Calculated properties

r2SCAN on r2SCAN+rVV10 geometries predicts that the adsorbed product of the step O-H* + O-Mo(NtBu)2(NMe2)* → (O)2Mo(NtBu)2* + HNMe2 (earlier: Mo(NtBu)2(NMe2)2 binds at O-H and loses NMe2 as HNMe2) on am-SiO2 with a surface OH concentration of 4.1 per nm² (adsorbed at an areal density of 0.69/nm²) (remark: one small patch, and a learned potential made the glass; the surface is metastable, as it has a lower form; the product may have lower forms) has a ΔVL on adsorption with respect to the adsorbate-free substrate of -0.57 eV.